DFT results

Formula & Symmetry & Case & Theory & Remark & Result \\
\hline
Pt(111), with a quarter layer of O in fcc hollows (2×2) & - & band of the antisymmetric Pt-O stretch of O bonded to three Pt (8 modes per cell), 1.1 nm² surface cell & r2SCAN+rVV10 & such values missed their lab check in r2SCAN+rVV10 & harmonic wavenumber (intensity-weighted mean) 431 cm-1 \\
HfZrO₄ & Pc & defect pair of N substituting for O and W substituting for Hf, polar orthorhombic phase, Hf and Zr in alternate (001) planes, charge +1, at a 3-fold site of O, C1 symmetry, local vibrational mode: the only one, mainly a stretch of W-N & r2SCAN & - & share of the mode's kinetic energy (on the defect's N) 0.88; share of the mode's kinetic energy (on a W 1.76 Å from the defect's N) 0.04 \\
bare (0001)-oriented ruthenium surface & - & ordered monolayer of the sulfonic acid C12H26O3S (R-SO3H → RSO3* + ½ H2, R = dodecyl), Γ = 3.97 molecules nm⁻², 1/cell & rev-vdW-DF2 & this kind of calculation missed its lab check; such changes were mostly too negative & change in work function on coating -2.87 eV \\
post-reactive complex for NbI₅ + Al(CH₃)₃ → Nb(CH₃)I₄ + Al(CH₃)₂I (ligand exchange, gas phase) & - & 2S+1 = 1 & ωB97X-D3(BJ) & - & entropy at 298 K and 1 bar relative to the separated reactants -183.9 J/(mol K); I-Al distance (additional bond between the two reactants) 2.64 Å; I-Al Mayer bond order (additional bond between the two reactants) 0.59; total Hirshfeld charge on the first reactant's atoms 0.15 e \\
decomposition step of surface-bound cyclic C(CCH₂)CCHCHCH to cyclic C(CCH)CCHCHCH plus adsorbed H on Ni/Si-terminated NiSi(111) & - & - & RPBE//rev-vdW-DF2 & - & activation barrier from the adsorbed reactant 0.92 eV \\
TiSi₂ & Fddd & S bound to the Ti vacancy, S coordination: 4 Ti + 6 Si, one Si shifted from Si site to Ti site, includes vacancy creation, reference states: gaseous S₂ for S, pure element for removed Ti & RPBE on rescaled r2SCAN geometries & not checked against measurements & solution energy (without zero-point energy) 3.56 eV; solution energy (with zero-point energy from r2SCAN) 3.59 eV \\
wurtzite-structure Al₀.₇₅Sc₀.₂₅N with 8.33% of its cation sites occupied by Y & - & (0001) film, +2% biaxial strain, one Al₃₂Sc₁₂Y₄N₄₈ SQS, lowest-barrier unconstrained switching path found, 48 f.u. & LDA & not checked against measurements & switching barrier 49.6 meV per formula unit \\
orthorhombic-phase (100) Hf₀.₅Zr₀.₅O₂ on top of a-SiO₂ & - & Hf atom (bonded to 6 O at 2.07 to 2.32 Å; 1.9 Å from the defect's centre; 1.4 Å into the orthorhombic Hf0.5Zr0.5O2 from the interface) at an O vacancy (charge 0; 0.4 Å into the orthorhombic Hf0.5Zr0.5O2 from the interface) in a stack & PBEsol ΔSCF on HSE06 geometries & atoms' shifts narrowly missed their lab check; one small model of the interface; the alloy is an ordered stand-in; the frozen core made Hf's shifts 21% too large in test molecules & core-level Hf 4f binding-energy shift (relative to the same atom without the defect) -0.48 eV; initial-state part of the Hf 4f shift (relative to the same atom without the defect) 0.01 eV; final-state (screening) part of the Hf 4f shift (relative to the same atom without the defect) -0.49 eV \\
α-cristobalite SiO2(101) with 4.9 single silanols per nm² & - & O atom (in C6H20HfLaN3O2; bonded to Hf and La) of the adsorbed product of the step La-O-H* + Hf(NMe2)4 → La-O-Hf(NMe2)3* + HNMe2 (earlier: LaCp3 binds at O-H and loses Cp as CpH, then H2O replaces the grafted group's Cp with OH, releasing CpH (twice)), coverage 0.61 per nm² & r2SCAN ΔSCF on r2SCAN+rVV10 geometries & its lab check passed, but had no case like this; the product may have lower forms & core-level O 1s binding energy (from the vacuum level of the adsorbate-free surface, calibrated to one measured line) 534.85 eV; core-level O 1s binding-energy shift (relative to the substrate's own line) -3.12 eV; initial-state part of the O 1s shift (relative to the substrate's own line) -1.68 eV; final-state (screening) part of the O 1s shift (relative to the substrate's own line) -1.44 eV \\
diffusion of the interstitial N along the Σ5 (310)[001] symmetric tilt grain boundary in L12 Al3Sc & - & - & PBEsol & not checked against measurements & segregation energy from the same defect in bulk Al3Sc (negative if bound) -1.01 eV \\
regular Si-N bond near the interface of Si3N4 on Si(001) & - & 0.5 Å into the Si from interface 1, total charge 0, reaction: Si-N + H2 → Si-H + H-N & HISS & one path at one site in one model; not checked against measurements & energy of the initial state relative to the neutral site alone and H2 in the gas 0.22 eV; energy of the transition state relative to the neutral site alone and H2 in the gas 1.81 eV; energy of the final state relative to the neutral site alone and H2 in the gas -0.05 eV \\
bare (100) face of TiN & - & reaction [C4H9S]* + MoOF4 → F* + [C4H9S]MoOF3* at a full inhibitor layer of butanethiol (bound by BuSH → C4H9S* + ½ H2; 5.6 per nm²), surface cell area 1.78 nm² & r2SCAN+rVV10 & not checked against measurements; in the adsorbed product the ligand only bridges to the surface; other bonds change too; the reference layer relaxed to a lower form & reaction energy (from the separated reactants to the adsorbed products) -1.72 eV \\
the reaction Rh(CH2CHCH2)(CO)2(g) + 1/4 O2(g) → Rh(s) + 5/6 CH3CHCH2(g) + 5/2 CO(g) & - & - & rev-vdW-DF2 & this method missed its lab check, putting depositions too far uphill & electronic reaction energy 0.35 eV; reaction free energy with each gas at 1 bar (200 °C) -1.19 eV; reaction free energy with each gas at 1 bar (300 °C) -1.48 eV; reaction free energy with each gas at 1 bar (400 °C) -1.77 eV \\
ZB GaAs & - & defect pair of N substituting for As and a Ga vacancy defect, charge -1, spin 1, about Cs symmetry, nucleus: As with 4 Ga at 2.45 to 2.47 Å, 4.06 Å from the atom with the most spin, mean of 2 alike & HSE06 & the isotropic part lacks core polarization; in a test radical the isotropic part was over 25% off the all-electron value & principal ⁷⁵As hyperfine value (smallest in size) 0.46 MHz; principal ⁷⁵As hyperfine value (middle in size) 0.78 MHz; principal ⁷⁵As hyperfine value (largest in size) 23.6 MHz \\
Mo single atom on divacancy-defective freestanding h-BN monolayer & - & - & r2SCAN+rVV10 & not checked against measurements; assumes that the spin changes freely; leaving the opening costs more & barrier to pass through the sheet from where it lands 1.25 eV \\
aqueous [Pb(C3H4N2)(H2O)4]²⁺ & - & roughly square pyramidal, singlet, ligand bound by 1 ring N, protonated at ring N; ligand, in any protonation state: pyrazole & B3LYP-D4/C-PCM with no outer waters & - & bond length from Pb to the ligand's ring N 2.492 Å; shortest bond length from Pb to water 2.515 Å; longest bond length from Pb to water 2.800 Å \\
InGaZnO₄ & P2/m & S substituting for O, cation-ordered model, O sublattice site surrounded by 1 Ga + 3 In at 2.15 Å on average, spin moment 1 μB at charge +1 and 0 μB at charge 0, higher-energy local minimum at charge +1 & r2SCAN & one charge is never the lowest (negative U); one charge would lose its carrier to a band; from an extrapolated curve; such barriers missed their lab check, and real ones can be far lower & Marcus capture barrier (electron capture at charge +1) 1.66 eV; Marcus capture barrier (hole capture at charge 0) 0.16 eV \\
Mo & Im-3m & free-standing 1.04 nm diameter [110] nanowire, 24 atoms per repeat & r2SCAN & this method missed its lab check on elements' work functions; magnetic here, unlike the bulk, perhaps spuriously & work function 4.11 eV \\
rutile GeO₂ & P4₂/mnm & Zn substituting for Ge & DD-RSH-CAM & a charge may not be stable & emission width at 300 K (electron capture at charge -1) 0.61 eV \\
amorphous In-Ga-Zn-O (In:Ga:Zn = 1:3:2) & - & Ga atom (bonded to 4 O; 3.02 Å from the defect) at interstitial H (charge -1; as H on metal; nearest metals Ga at 1.5 Å, Zn at 2.6 Å, Ga at 3.0 Å, Ga at 3.0 Å and Ga at 3.1 Å) & HSE06 on r2SCAN geometries & such values missed their lab check; a learned potential made the glass; usually not the lowest form at this charge & quadrupole coupling C_Q of ⁷¹Ga 21.6 MHz \\
gaseous Ga(vinyl) & - & name: vinylgallium & ωB97X-D3(BJ) & - & zero-point energy 1.105 eV; lowest harmonic wavenumber 155 cm-1; highest harmonic wavenumber 3166 cm-1 \\
Ga-Zn-O in the amorphous phase (Ga:Zn at. ratio 1:5) & - & Zn atom (neighbours O at 1.89, 2.00, 2.01 and 2.05 Å; nearest metal Zn at 2.82 Å; 2.89 Å from the defect) at interstitial H (charge 0; as H on metal; nearest metals Zn at 1.8 Å, Zn at 1.8 Å, Zn at 2.7 Å, Zn at 2.9 Å and Zn at 2.9 Å) & HSE06 on r2SCAN geometries & a learned potential made the glass; this form is never the stable one in HSE06 & net s spin on the atom (in its PAW sphere) -0.001 electrons; net p spin on the atom (in its PAW sphere) -0.001 electrons; net d spin on the atom (in its PAW sphere) 0.001 electrons \\
amorphous AlOF (a-AlOF) & - & vacancy left by removing a top Al atom (originally bonded to 4 F and 2 O) and 3 F, surface: rebuilt, cell area: 1.39 nm² & HSE06-D3(BJ)//r2SCAN+rVV10 & not checked against measurements; one site of one small amorphous model & change in energy once the other metal atoms can change sites -0.62 eV \\
amorphous In-Ga-Zn-O (In:Ga:Zn = 1:3:6) & - & Zn atom (bonded to 5 O; 3.66 Å from the defect) at interstitial H (charge -1; as H on metal; nearest metals Zn at 1.7 Å, Zn at 1.7 Å, Ga at 2.6 Å, Zn at 2.7 Å and Ga at 3.0 Å) & HSE06 on r2SCAN geometries & such values missed their lab check; a learned potential made the glass; usually not the lowest form at this charge & quadrupole coupling C_Q of ⁶⁷Zn -21.5 MHz \\